NiSi$_2$(110)/Pca2_1-HfO$_2$(001)/NiSi$_2$(110) heterostructure under short-circuit boundary conditions, 8 cation planes thick, fluorite-type NiSi2 strained to fit the film, abrupt single-domain model, polarization counted from cubic fluorite, polarized from bottom to top, with one O moved from the film's outermost layer into the electrode at the bottom interface, one per 79 Å², neutral cell by LDA on r2SCAN+rVV10 geometries (remark: the same calculation in r2SCAN+rVV10 missed its lab check) → film-to-electrode O transfer energy ΔE 2.52 eV
(001)-oriented polar orthorhombic Hf$_{0.5}$Zr$_{0.5}$O$_2$ (space group Pca2_1) between short-circuited (110)-oriented rhodium electrodes, 8 cation planes thick, ordered alloy, fcc Rh strained to fit the film, abrupt single-domain model, polarization counted from cubic fluorite, polarized from bottom to top, with one O moved from the film's outermost layer into the electrode at the bottom interface, one per 79 Å², neutral cell by r2SCAN+rVV10 (remark: this method missed its lab check; an electrode reconstructed; the defect may be spread over several sites) → film-to-electrode O transfer energy ΔE 2.96 eV
orthorhombic (Pca2_1) Hf$_{0.5}$Zr$_{0.5}$O$_2$(001) ferroelectric capacitor with Ti-terminated TiB$_2$(0001) electrodes at zero bias, 8 cation planes thick, ordered alloy, AlB2-type TiB2 strained to fit the film, abrupt single-domain model, polarization counted from cubic fluorite, polarized from bottom to top, with one O moved from the film's outermost layer into the electrode at the top interface, one per 79 Å², neutral cell by PBEsol on r2SCAN+rVV10 geometries (remark: the same calculation in r2SCAN+rVV10 missed its lab check; includes a change in the film far from the defect) → film-to-electrode O transfer energy ΔE 6.31 eV
(001)-oriented polar orthorhombic HfO$_2$ (space group Pca2_1) between short-circuited (0001)-oriented ruthenium electrodes, 8 cation planes thick, hcp Ru strained to fit the film, abrupt single-domain model, polarization counted from cubic fluorite, polarized from bottom to top, with one O moved from the film's outermost layer into the electrode at the bottom interface, one per 79 Å², neutral cell by PBEsol with a finer k-mesh on r2SCAN+rVV10 geometries (remark: the same calculation in r2SCAN+rVV10 missed its lab check; the electrode is strained by up to 6.4%; the moved atom left the layer that it was put in) → film-to-electrode O transfer energy ΔE 3.43 eV
(001)-oriented polar orthorhombic HfO$_2$ (space group Pca2_1) between short-circuited (110)-oriented tungsten electrodes, 8 cation planes thick, bcc W strained to fit the film, abrupt single-domain model, polarization counted from cubic fluorite, polarized from bottom to top, with one O moved from the film's outermost layer into the electrode at the top interface, one per 79 Å², neutral cell by RPBE on r2SCAN+rVV10 geometries (remark: the same calculation in r2SCAN+rVV10 missed its lab check) → film-to-electrode O transfer energy ΔE 3.48 eV